Simulation summary

hybrid DFT (HSE06) run on w-aluminium nitride, N-site Sb (Sb_N), spin magnetic moments of 1 and 0 μB in charge states +1 and 0, respectively (remark: such energies were too low in their lab check) finished: Eem^vert (e⁻ capture, initial q = +1) = 2.85 eV, optical ionization energy (vertical) for electron detrapping from charge 0 = 4.33 eV, vertical photoluminescence energy for hole capture at charge 0 = 1.26 eV, vertical valence-band-to-defect transition energy, initial charge +1 = 2.74 eV
rev-vdW-DF2 on r2SCAN+rVV10 geometries run on one Ne atom on suspended 1H-MoS₂ monolayer with a closest-spaced top–bottom pair of S vacancies (remark: r2SCAN+rVV10 missed its lab check on the few such cases measured; bonds of the sheet break open; partly strain, at r2SCAN+rVV10's lattice constant) finished: permeation TS energy (gas-phase reference) = 6.68 eV
harmonic transition-state theory on rev-vdW-DF2 run on HfSi(210) surface reaction CH₃Br* → CH₃* + Br* (Si-terminated slab, cell edges b < c < a) (remark: this method missed its lab check on barriers) finished: log10 of the forward rate constant in s⁻¹ at 200 °C = 6.6, log10 of the forward rate constant in s⁻¹ at 300 °C = 7.6, log10 of the forward rate constant in s⁻¹ at 400 °C = 8.4, log10 of the reverse rate coefficient in s⁻¹ per surface site at 300 °C, for unit coverages of the reacting species = -2.6, log10 of the reactive sticking coefficient at 300 °C = -0.5
r2SCAN+rVV10 run on wurtzite-structure GaN with 16.7% of its cation sites occupied by Fe, cell and ions relaxed to zero stress, single Ga₄₀Fe₈N₄₈ SQS cell (remark: an electronic state is unsure) finished: density (ρ) = 5.935 g/cm^3, effective polar phonon frequency for E ⊥ c = 545 1/cm, effective polar optical phonon frequency parallel to the c axis = 520 1/cm
hybrid DFT (HSE06) run on monoclinic HfO2 (P21/c), Ta on Hf's site next to Zr on Hf's site, charge -1, spin 1, about C1 symmetry, nucleus: O with 1 Zr at 2.15 Å, 2 Hf at 2.15 to 2.23 Å and 1 Ta at 2.20 Å, 2.2 Å from the atom with the most spin finished: integrated p spin density inside the atomic PAW sphere = 0.013 electrons
rev-vdW-DF2 run on MeCp-precovered Rh(211) (1.7 ligands/nm²) with adsorbed CHOH, 1.78 nm² of surface per periodic cell (remark: the layer has a lower arrangement that the search missed) finished: net adsorbate charge (Bader partitioning of the electron density) = -0.15 e, adsorption-induced work function shift Δφ = 0.03 eV, maximum harmonic vibrational wavenumber of the adsorbate = 3168 1/cm
RPBE//r2SCAN+rVV10 run on Si(111) with a full layer of H, one on each top Si atom, etch step Cl2(g) → Cl (on a further Si) + Cl (on a further Si), with the surface's Si-Si and Si-Si parted, and Si-H formed (the first reaction of Cl2 near the Ge-Si back bond of (*Si)GeCl3), simulation cell with a 1.15 nm² cross-section parallel to the surface (remark: r2SCAN+rVV10 missed its lab check on barriers; another bond may react more easily) finished: intrinsic barrier from the adsorbed state = 0.70 eV, energy of the transition state relative to the isolated reactants = 0.97 eV, reverse barrier = 1.08 eV, max_(i<j) (Ej − Ei) along the reaction path = 0.97 eV
r2SCAN+rVV10 run on OH-terminated bixbyite In₂O₃(111) with a bridging OH density of 3.4 nm⁻², C atom (in C3H9Si; bonded to 3 H and Si; one of 3 alike) of reacted SiMe3Cl (split into C3H9Si (on O) and Cl (on In)), adsorbed at a surface density of 0.56 × 10¹⁴ per cm² (remark: other products may be lower) finished: length of the C–H bond = 1.09 Å, length of the C–Si bond = 1.87 Å, perpendicular height above the outermost heavy atom of the adsorbate-free substrate = 2.4 Å
LAK on r2SCAN geometries run on a-In-Zn-O (cation ratio In:Zn = 5:1), In atom (with a share of the trapped electrons; neighbours O at 2.09, 2.11 and 2.15 Å; nearest metal In at 2.78 Å; 4.36 Å from the defect) at interstitial H (charge -1; as a hydroxyl; nearest metals Zn at 2.2 Å, In at 2.3 Å, In at 2.6 Å, In at 2.8 Å and In at 3.4 Å) (remark: such values missed their lab check, which had only other elements; a learned potential made the glass; it may ionize in a larger cell; metals trap two of the electrons, and in HSE06 such forms are almost never as stable as charge +1; the sign means little, as η is near 1) finished: indium-115 quadrupolar coupling C_Q = 211 MHz, quadrupole asymmetry parameter η = 0.95
harmonic transition-state theory on r2SCAN+rVV10//rev-vdW-DF2 run on SiHCl₃* → SiCl₃* + H* over Si-terminated CoSi₂(111) in the presence of 6.3 CH₂CHCH₂ per nm², 1.12 nm² of surface per periodic cell (remark: the same calculation in rev-vdW-DF2 missed its lab check on clean surfaces' barriers; the barrier may be too high, as the path starts above the reactants' lowest state; the surface itself rearranges; the layer rearranges into a higher form than its reference, and a lower one may exist; the search may have missed a lower arrangement of the layer; the barrier may be too low, as DFT didn't follow the whole path; may be too fast, as any rise to the separated fragments isn't counted) finished: log10(sr) at 300 °C, with sr the reactive sticking coefficient without blocking by the layer = -19.8
LAK on r2SCAN geometries run on a-In–Ga–Zn–O with cation ratio In:Ga:Zn = 1:1:2, Ga atom (with a share of the trapped electrons; neighbours O at 1.92, 1.94 and 1.95 Å; nearest metal Zn at 2.51 Å; 1.69 Å from the defect) at an O vacancy holding one H (charge -1; as H on metal; the missing O was bonded to 1 Ga and 2 Zn; nearest metals Zn at 1.6 Å, Ga at 1.7 Å, Zn at 2.1 Å, Zn at 3.2 Å and Ga at 3.3 Å) (remark: such values missed their lab check; a learned potential made the glass; it may ionize in a larger cell; metals trap two of the electrons, and in HSE06 such forms are almost never as stable as charge +1) finished: C_Q (e²qQ/h) of ⁷¹Ga = -28.0 MHz, quadrupole asymmetry parameter η = 0.19
DFT (r2SCAN) run on hafnium(IV) silicate (#141), Hf-site Fe (Fe_Hf), charge-state-specific ground-state geometry (remark: the supercell may bias an open shell's anisotropy; not checked against measurements) finished: biaxial strain coefficient of the formation energy ((001) plane, tensile strain positive) in charge state -2, Fermi energy at the valence-band maximum = -41 meV/%, dE_f/dε (uniaxial stress ∥ [100], tensile ε > 0, q = -2, EF = E_VBM) = -19 meV/%
PBEsol on r2SCAN geometries run on Ti2CN (I41/amd), Ni migration by the vacancy mechanism, an ordered alloy, on Ti's site, paired with a vacancy of Ti (remark: not checked against measurements) finished: solute–vacancy binding energy (positive = attractive) = 0.15 eV
r2SCAN+rVV10//rev-vdW-DF2 run on reaction Ir(EtCp)(CO)2* + O* → Ir(cyclo[C(CHCH3)CHCHCHCH])(CO)2* + OH* on Ir(111) precovered with 7.4 O per nm², 1.61 nm² of surface per periodic cell (remark: the same calculation in rev-vdW-DF2 missed its lab check on clean surfaces' barriers) finished: activation barrier from reactants adsorbed at infinite separation = 1.15 eV
DFT (r2SCAN) run on a-In-Zn-O (cation ratio In:Zn = 2:1), In atom (neighbours O at 2.01, 2.04, 2.08, 2.22 and 2.34 Å; nearest metal In at 3.23 Å; 3.64 Å from the defect) at an O vacancy (charge +2; the missing O was bonded to 4 In and 1 Zn; nearest metals Zn at 2.3 Å, In at 2.4 Å, In at 2.4 Å, In at 2.5 Å and In at 2.8 Å) (remark: such values missed their lab check, which had only other elements; a learned potential made the glass; includes a lasting rearrangement of the glass) finished: indium-115 quadrupolar coupling C_Q = 226 MHz, quadrupole asymmetry parameter η = 0.80
RPBE//rev-vdW-DF2 run on reaction SiO* → O* + Si* on Si-terminated Mo3Si(110) precovered with 11.8 O per nm², 1.35 nm² of surface per periodic cell (remark: the surface itself rearranges; the layer rearranges into a higher form than its reference, and a lower one may exist; the layer has a lower arrangement that the search missed; the barrier may be too high, as the path starts above the reactants' lowest state; the saddle has no imaginary mode on a rigid slab) finished: reaction barrier measured from the adsorbed reactant = 1.29 eV
DFT (LDA) run on vacancy-compensated Lu-doped Pca2₁ ZrO₂, Lu on 6.25% of cation sites and vacancies on 1.56% of O sites, (001) epitaxial film, biaxial strain of +2%, alloy modelled by one Zr₃₀Lu₂O₆₃ SQS, spatially uniform switching where the spacer layers turn polar and the polar layers turn into spacers (remark: not checked against measurements) finished: relative energy of the reversed state (initial state = 0, dopants not redistributed) = 9.3 meV per formula unit, ½ΔP on switching, c-axis component = 45.9 μC/cm²
DFT (r2SCAN) run on polar orthorhombic (Pca21) Hf0.5Zr0.5O2 with Sr on 6.25% of the cation sites and compensating vacancies on 3.12% of the O sites, clamped to the polar phase's (001) plane at 0% biaxial strain, in its own lowest orientation, one quasi-random Hf15Zr15Sr2O62 cell (remark: not checked against measurements) finished: shortest axis of the pseudocubic unit cell = 5.058 Å, pseudocubic lattice parameter bpc, with apc ≤ bpc ≤ cpc = 5.128 Å, pseudocubic long-axis length = 5.290 Å
r2SCAN+rVV10 run on m-ZrO₂ (1̄11) slab in vacuum (P21/c, 6 cation layers), with 2 H2O taken up on each face, doped with 1 Si for Zr per 44 Å² cell, dopants in the middle layers (remark: not checked against measurements) finished: Si dopant formation energy with α-cristobalite as the source and m-ZrO₂ as the sink = 2.063 eV per Si
DFT (r2SCAN) run on a-In–Ga–Zn–O with cation ratio In:Ga:Zn = 2:3:1, Ga atom (bonded to 5 O; 2.57 Å from the defect) at an O vacancy (charge +2; the missing O was bonded to 2 In and 2 Ga; nearest metals Ga at 2.4 Å, In at 2.5 Å, Ga at 2.6 Å, In at 2.9 Å and In at 3.6 Å) (remark: such values missed their lab check; a learned potential made the glass) finished: C_Q (e²qQ/h) of ⁷¹Ga = 23.0 MHz, quadrupole asymmetry parameter η = 0.10
ωB97M-V/C-PCM//B3LYP-D4 run on Sn–O bond cleavage in SnF₃-OSn(OH)₃ (a cluster model of SnO₂) by HF₂⁻ in aqueous solution, plus 3 explicit H2O, etchant conc. 1 M, route beginning with attachment of the incoming group to the metal (remark: this method missed its lab check; the metal has fewer neighbors than in many solids, so may react far more easily than its film; the metal may hold too few waters; ωB97M-V's barriers on metals are below measured ones; forms with a further bridge, which can be much lower, were left out) finished: Gibbs energy of activation at 25 °C taken as the largest increase from the reactants or any preceding minimum = 80.1 kJ mol⁻¹, log₁₀(k_TST/s⁻¹) per bond (25 °C, [etchant] = 1 M) = -1.2
harmonic transition-state theory on r2SCAN+rVV10//rev-vdW-DF2 run on reaction Ru(tmm)(CO)3* + O* → Ru(CH2C(CH)CH2)(CO)3* + OH* on Ru(10-15) precovered with 8.9 O per nm², 1.69 nm² cell, tmm: trimethylenemethane (remark: the same calculation in rev-vdW-DF2 missed its lab check on clean surfaces' barriers; the layer rearranges into a higher form than its reference, and a lower one may exist; an adsorbed state may be short-lived; the layer rearranges into a lower form than its reference; the layer has a lower arrangement that the search missed; the barrier may be far too high, as the path may not begin at the reactant's lowest pose; the search may have missed a lower arrangement of the layer; may be too fast, as any rise to the separated fragments isn't counted) finished: log10 of the forward reaction rate per site in s⁻¹ at unit coverages and 200 °C = -4.8, log10 of the forward reaction rate per site in s⁻¹ at unit coverages and 300 °C = -1.6, log10 of the forward reaction rate per site in s⁻¹ at unit coverages and 400 °C = 0.7
harmonic transition-state theory on optB88-vdW//rev-vdW-DF2 run on elementary step Si₂Cl₆* → 2 SiCl₃* on a CoSi(100) slab exposing both Co and Si and precovered with 2.6 CH₂CHCH₂/nm², 1.17 nm² of surface per periodic cell (remark: the same calculation in rev-vdW-DF2 missed its lab check on clean surfaces' barriers; it may split as it lands; may be too fast, as any rise to the separated fragments isn't counted) finished: log10 of the forward rate constant in s⁻¹ at 200 °C = -2.5, log10 of the forward rate constant in s⁻¹ at 300 °C = 0.2, log10 of the forward rate constant in s⁻¹ at 400 °C = 2.1
HSE06 on r2SCAN geometries run on a-In-Zn-O (cation ratio In:Zn = 1:5), O atom (bonded to 2 In and 3 Zn at 2.04 to 2.52 Å), melt-quench model no. 5, without defects (remark: such values missed their lab check; a learned potential made the glass) finished: ¹⁷O quadrupolar coupling constant C_Q = -1.03 MHz
r2SCAN on r2SCAN+rVV10 geometries run on pristine α-Al₂O₃(0001), surface Al atom (bonded to 3 O, and to S of the adsorbate; 0.4 Å above the adsorbate-free surface's top heavy atom) beside adsorbed atomic S, adsorbed at a surface density of 0.73 × 10¹⁴ per cm² finished: ground-state Bader charge of Al = 2.43 e, final-state Bader charge of Al, including the core-hole charge = 2.74 e
r2SCAN+rVV10 run on single adatom of Co on Mo(110) with one quarter of its top-layer sites taken by Sb (remark: functionals disagree on its spin; the added element's arrangement is assumed) finished: adatom–Mo bond length (shortest) at the lowest-barrier diffusion transition state = 2.35 Å, Δz from the clean surface's topmost atom, at the saddle point of the hop with the lowest activation energy = 1.63 Å, QTAIM (Bader) charge at the saddle point of the lowest-barrier hop = 0.00 e, absolute Hirshfeld spin moment of the adatom at the saddle point of the easiest hop = 2.07 μ_B
r2SCAN+rVV10 run on layered hexagonal phase of GaN containing calcium at 25% and niobium at 12.5% of the cation sites, constrained to stay flat, cell and ions relaxed to zero stress, single Ga₃₀Ca₁₂Nb₆N₄₈ SQS cell finished: effective coordination number of gallium = 3.9, mean bond distance of Ga to its bonded neighbours = 2.001 Å, effective coordination number of niobium = 4.0, mean bond distance of Nb to its bonded neighbours = 1.998 Å, effective coordination number of calcium = 4.8, mean bond distance of Ca to its bonded neighbours = 2.292 Å
vdW-DF2 run on HNMe2 adsorbed on Pt(111), with a quarter layer of O in fcc hollows (2×2), associative (non-dissociative) adsorption at 0.94 nm⁻² finished: minimum N-Pt distance between adsorbate N and surface Pt = 2.33 Å
DD-r2SCAN run on ordered Hf₀.₅Zr₀.₅O₂ (#7), Hf-site Sr (Sr_Hf), spin magnetic moments of 0 and 1 μB in charge states 0 and -1, respectively (remark: a lower electronic state was found; one charge is never the lowest (negative U); the host also self-traps holes; from an extrapolated curve; such barriers missed their lab check, and real ones can be far lower) finished: Marcus barrier for hole capture in charge state -1 = 0.24 eV
DFT (r2SCAN) run on interstitial O near the interface of HfO2 on Ge(001), 1.1 Å into the Ge from interface 1, the upper (001) face of Ge against HfO2, bonded to 2 Ge at charge +2, bonded to 1 Ge + 1 Hf at charge -2 (remark: one site in one model; includes a wider rearrangement of the stack; its rebonding leaves an atom further out short of a bond; not converged with the cell's size; its depth differs with its charge; the same calculation in HSE06 missed its lab check) finished: effective U for charge state 0 = 1.62 eV, effective U for charge state -1 = -1.04 eV
r2SCAN+rVV10//rev-vdW-DF2 run on reaction 1/2 ZrSi2(s) + SiH2I2(g) → 2 Si(s) + 1/2 ZrI4(g) + H2(g) (remark: this method missed its lab check, putting depositions too far uphill) finished: reaction energy (electronic) = -0.48 eV, reaction free energy at 200 °C with each gas at 1 bar = -0.68 eV, reaction free energy at 300 °C with each gas at 1 bar = -0.72 eV, reaction free energy at 400 °C with each gas at 1 bar = -0.76 eV
DFT (PBEsol) run on InGaZnO₄ (amorphous, surface OH: 6.9 nm⁻²), band of the W-F stretch of F bonded to W (mixed with the bend of OH bonded to two Zn; the lower in wavenumber of 2 such; 2 modes per cell) at the reacting site after the step O-H* + WF6 → O-WF5* + HF, cell covering 1.2 square nanometres (remark: not checked against measurements; one small patch, and a learned potential made the glass; the product may have lower forms) finished: IIR per cell (E ⊥ surface) = 41 km/mol